DFT-PBEsol gives LaTeF in No. 194 a formation energy of -2.75 eV per atom.
hybrid DFT (HSE06) gives Mg6Zr2NbPb3 in No. 12 a formation energy of -0.07 eV per atom.
sX-LDA gives chalcopyrite CuInS2 in I-42d a calculated smallest direct gap of 1.281 eV. As measured, it has a band gap of 1.43 eV (chalcopyrite).
r²SCAN+D3(BJ)-ATM+SOC predicts that LaAg4Zn2 in I4/mmm has a formation energy of -0.19 eV per atom.
hybrid DFT (HSE06) predicts that PbZn3S3Te in No. 156 (at the lattice parameters of HgZn3S3Te) has a calculated smallest direct gap of 1.770 eV.
DFT (r2SCAN) predicts that YTlGeBr6 in P312 has a volume of 36.2 Å³ per atom.
DFT (LDA) predicts that Rb2OsO2F4 in No. 12 (remark: doubtful: it includes the strain energy of another functional's geometry) has a formation energy of -2.24 eV per atom.
TM predicts that Li3SbO4 in No. 218 has a formation energy of -1.79 eV per atom.